Calculations on the transition state for conversion of GeH₄ and CH₃CH(CH₃)OH into GeH₃OCH(CH₃)₂ and H₂ by homogeneous vapor-phase protonolysis (singlet path) with ωB97X-D3(BJ) yield a forming H–H bond length of 1.12 Å and a forming H···H Mayer bond order of 0.43. Calculations on the transition state of the gas-phase protolysis MoH2Cp2 + HN(CH3)2 → MoH(N(CH3)2)Cp2 + H2 (singlet path) with ωB97X-D3(BJ) yield a forming H–H bond length of 1.52 Å and a forming H···H Mayer bond order of 0.25. Calculations on the transition state of the gas-phase protolysis WH2Cp2 + HN(CH3)2 → WH(N(CH3)2)Cp2 + H2 (singlet path) with ωB97X-D3(BJ) yield a forming H–H bond length of 1.43 Å and a forming H···H Mayer bond order of 0.35.